At the r2SCAN+D4 level, Ac2GeTe7 (Cmm2) shows a hyperbolic window width ΔE of 1.56 eV, a chroma √(a*² + b*²) of 6, a L* of 67, a colour coordinate a* of 1, a CIELAB b* of 6 and a lowest of the three principal plasma energies of 0.51 eV. According to DFT-r2SCAN, ScRh3Si7 (R-3c) has a hyperbolic window width ΔE of 0.00 eV, a chroma √(a*² + b*²) of 0.00, a L* of 76, a colour coordinate a* of 0.00, a CIELAB b* of 0.00 and a lowest of the three principal plasma energies of 1.19 eV.